Y$_{10}$Sn$_3$As$_3$ [P$\bar{6}$2m], neutral tin vacancy (V$_{Sn}$), 32-atom supercell | r2SCAN | electronic density of states near the Fermi level (within about 0.4 eV): 0.749 states/eV per atom
Zr2TaC2N [P3m1], (11-20) surface, 8.1 Å film | MS-PBEl | electronic density of states near the Fermi level (within about 0.2 eV): 0.347 states/eV per atom
HfSeTe [P3m1], arsenic substitutional on selenium (As$_{Se}$) (site 1 of 4), sublattice concentration 1/16 | BEEF-vdW | electronic density of states near the Fermi level (within about 0.4 eV): 0.235 states/eV per atom
TaMo$_3$CN$_3$ [P3m1], neutral carbon vacancy (V$_{C}$), 32-site supercell, all Δμ = 0 relative to the elemental phases | MACE-MPA-0 (machine-learned potential) | defect formation energy: 1.1 eV
Ti$_3$Zn$_2$N(001) surface [P4$_1$32], 8.4 Å thin film | HSE06 | work function Φ: 3.7 eV
Cs3Ag2Cl3Br2 [I4/mmm] | r2SCAN | CBM effective mass: 0.35 m₀
Zn7Se2Te5 [Cm], Br substituting for Te (site 5 of 5), 1 in 15 | PET-MAD-S 1.6 (machine-learned potential) | substitution energy E$_{sub}$: 0.1 eV
WMoRh$_2$ [Pmm2], neutral tungsten vacancy (V$_{W}$), 32-atom supercell | HISS | electronic density of states near the Fermi level (within about 0.4 eV): 0.636 states/eV per atom
LaNi$_4$In$_6$(001) surface [I$\bar{4}$2m], 14.2 Å thin film | r2SCAN | work function Φ: 4.4 eV
Sc$_2$GeTe$_4$(001) surface [P$\bar{1}$], 19.2 Å thin film | r2SCAN | ionization energy: 5.1 eV
NiIrCu$_{12}$ [P$\bar{1}$] | HSE06 | formation enthalpy: 0.1 eV per atom
Cs$_6$OTe$_2$ [Fm$\bar{3}$m], arsenic substitutional on tellurium (As$_{Te}$), with 25% arsenic | r2SCAN (remark: doubtful) | maximum local spin moment: 0.846 Bohr magnetons